Simulation summary

CaGd2Te2S2 [R-3m]
functional: r²SCAN+D3
volume per atom: 28 A^3/atom

B<sub>4</sub>LaOs<sub>4</sub> [F-43m]
functional: DFT-PBE
ρ<sub>calc</sub>: 13.59 g/cm3
energy relative to competing phases: 373 meV atom⁻¹
E<sub>coh</sub> per atom: 6.99 eV per atom
DOS at the Fermi level: 0.42 per eV per atom

Mn<sub>2</sub>O<sub>7</sub>Se<sub>2</sub> [C2]
functional: r²SCAN+U+rVV10
remark: the magnetic order is undecided
net magnetic moment μ: 0.7 Bohr magnetons per atom

NiAs-type BaO [P6<sub>3</sub>/mmc]
functional: HSEsol
calculated lowest direct bandgap: 3.78 eV
ρ<sub>calc</sub>: 6.26 g/cm3
energy relative to competing phases: 120 meV atom⁻¹
observed: BaO (NaCl type, Fm-3m): smallest direct gap = 3.98 eV (single crystal, 2 K, direct gap at X point); BaO (cubic, Fm-3m): density = 5.992 g/cm³ (single crystal, 298 K)

NdAuSn [F-43m]
functional: DFT-PBE
E<sub>form</sub>: -0.9 eV per atom

CrV [Cmmm]
functional: DFT (r2SCAN)
E<sub>form</sub>: 0.1 eV per atom

Cs<sub>2</sub>Mn<sub>2</sub>O<sub>9</sub>Te<sub>2</sub> [R3m]
functional: the learned potential PET-OMATPES, at its own relaxed structure and not DFT's
volume from machine-learning force field relaxation without DFT refinement: 16.38 A^3/atom
MLFF formation energy at the MLFF-optimized geometry: -1.575 eV per atom
MLIP E<sub>hull</sub> (MLIP-relaxed structure): 121 meV atom⁻¹

Ba2PtI2 [P-3m1], no spin
functional: r²SCAN+rVV10
calculated electronic band gap: 2.2 eV

Cr<sub>3</sub>O<sub>10</sub>V<sub>2</sub> [P1]
functional: r²SCAN+U
E<sub>form</sub>: -2.3 eV per atom

ScCrS3 [P6322]
functional: HSE06+D3
largest site-resolved magnetic moment: 2.69 μ_B
magnetization: 0.00 T
energetic preference for ferromagnetism over the lowest-lying alternative ordering: -92 meV per magnetic atom

Cl<sub>3</sub>O<sub>9</sub>P<sub>5</sub> [Cm]
functional: DFT (r2SCAN)
ρ<sub>calc</sub>: 2.02 g/cm3
energy relative to competing phases: 38 meV atom⁻¹
E<sub>coh</sub> per atom: 4.45 eV per atom

rutile PtO2 [P42/mnm]
functional: HSE06+D3
volume per atom: 11 A^3/atom

Fe<sub>2</sub>O<sub>6</sub>Zn<sub>3</sub> [R3m]
functional: r²SCAN+U
net magnetization after relaxing the spin orientations: 0.00 T
resultant moment per magnetic site with spin orientations relaxed: 0.00 μ_B

rutile F<sub>2</sub>Ni [P4<sub>2</sub>/mnm]
functional: r²SCAN+U
E<sub>AFM</sub> − E<sub>FM</sub> at the same geometry: -20.0 meV per magnetic atom
change in the magnetic energy difference (antiparallel minus parallel) per 1% volume increase: 0.53 meV per magnetic atom
relative volume difference between parallel and antiparallel spin alignments (parallel minus antiparallel): 0.20 %
local moment size ratio m<sub>FM</sub>/m<sub>AFM</sub>: 1.01
relative decrease in the AFM stabilization energy for a 1% volume expansion: 2.6 %
energy difference E<sub>FM</sub> − E<sub>AFM</sub> at the same geometry: 20 meV per magnetic atom

KSb<sub>3</sub>Zn<sub>4</sub> [P4/mmm]
functional: DFT (r2SCAN)
volume per atom: 26 A^3/atom

La<sub>2</sub>LiMoO<sub>6</sub> [P2<sub>1</sub>/c], kelvin: 600
functional: PBEsol+DMFT on the frontier bands at 600 K, paramagnetic
E<sub>g</sub> (paramagnetic, frontier-band DMFT): 2.1 eV
long-lived μ<sub>loc</sub> (DMFT, frontier bands): 1 μ_B
instantaneous on-site magnetic moment along a single axis from dynamical mean-field theory applied to the frontier bands: 1 μ_B

Ni<sub>3</sub>O<sub>8</sub>V<sub>2</sub> [P2<sub>1</sub>/c]
functional: a study of an altermagnet's splitting in HSE06 (with r²SCAN's k-mesh correction)
remark: from a coarse k-mesh
mean AM spin splitting at the HSE06 level: 0.029 eV

NNaZn [P-6m2]
functional: DFT (r2SCAN)
ρ<sub>calc</sub>: 4.13 g/cm3
energy relative to competing phases: 37 meV atom⁻¹
E<sub>coh</sub> per atom: 2.54 eV per atom
DOS at the Fermi level: 0.01 per eV per atom

tetragonal BMn<sub>2</sub>, double counting: fixed, kelvin: 600
functional: PBEsol+DMFT at 600 K with a fixed double counting
relative DMFT spectral weight of the magnetic ions at the poorer gap edge (taken as 0 for no gap or a gap set by a wide band): 0.0 %
average long-lived magnetic moment of the Mn atoms from DMFT: 0.6 μ_B

Al<sub>2</sub>RaTe<sub>4</sub> [Cccm]
functional: r²SCAN+rVV10
E<sub>form</sub>: -1.0 eV per atom

LaNbO<sub>6</sub>Ti [C2]
functional: DFT (r2SCAN)
ρ<sub>calc</sub>: 5.27 g/cm3
energy relative to competing phases: 14 meV atom⁻¹
E<sub>coh</sub> per atom: 6.95 eV per atom

Nb<sub>3</sub>O<sub>6</sub>Sr [Immm]
functional: DFT (r2SCAN)
largest site-resolved magnetic moment: 0.14 μ_B
magnetization: 0.06 T
absolute DOS spin polarization at E<sub>F</sub>: 16 %
energetic preference for ferromagnetism over the lowest-lying alternative ordering: 10.7 meV per magnetic atom

BCPSi [R3m]
functional: DFT-PBE
ρ<sub>calc</sub>: 2.99 g/cm3
energy relative to competing phases: 100 meV atom⁻¹
E<sub>coh</sub> per atom: 5.75 eV per atom

LiCu3Se3 [R-3]
functional: r²SCAN+rVV10
volume per atom: 18 A^3/atom